We ran r2SCAN on an O atom (bonded to 4 In; 2.58 Å from the defect) at interstitial H (charge -1; as H on metal; nearest metals In at 1.8 Å, In at 2.2 Å, In at 2.5 Å, In at 3.0 Å and In at 3.1 Å) in amorphous In-Ga oxide (In:Ga = 3:1) (remark: such values missed their lab check; a learned potential made the glass; usually not the lowest form at this charge) and found that its quadrupole coupling C_Q of ¹⁷O is 3.08 MHz and its field-gradient asymmetry η is 0.65. When an O atom (bonded to 1 In and 3 Zn; 2.99 Å from the defect) at an O vacancy holding one H (charge -1; as H on metal; the missing O was bonded to 2 In and 1 Ga; nearest metals Ga at 1.8 Å, In at 1.8 Å, In at 2.0 Å, Ga at 3.2 Å and Ga at 3.2 Å) in non-crystalline In–Ga–Zn oxide with [In]:[Ga]:[Zn] = 1:3:2 is calculated with LAK on r2SCAN geometries (remark: such values missed their lab check; a learned potential made the glass; it may ionize in a larger cell; metals trap two of the electrons, and in HSE06 such forms are almost never as stable as charge +1), the quadrupole coupling C_Q of ¹⁷O is -2.34 MHz. When an O atom (bonded to 4 In; 2.99 Å from the defect) at an O vacancy holding two H (charge 0; as two H on metals; the missing O was bonded to 2 In and 1 Ga; nearest metals Ga at 1.8 Å, In at 2.3 Å, In at 2.4 Å, Ga at 3.2 Å and Ga at 3.4 Å) in amorphous InGaZnO₄ with a low mass density of 5.24 g cm⁻³ is calculated with HSE06 on r2SCAN geometries (remark: such values missed their lab check; a learned potential made the glass), the quadrupole coupling C_Q of ¹⁷O is 3.44 MHz. We ran LAK on r2SCAN geometries on an O atom (bonded to 3 Ga; 3.77 Å from the defect) (the lower in coupling of 2 such) at interstitial H (charge +1; as a hydroxyl; nearest metals Ga at 2.5 Å, Ga at 2.7 Å, Ga at 2.8 Å, Ga at 2.8 Å and Ga at 2.8 Å) in amorphous-phase Ga₂O₃ (remark: such values missed their lab check; a learned potential made the glass) and found that its quadrupole coupling C_Q of ¹⁷O is 5.37 MHz.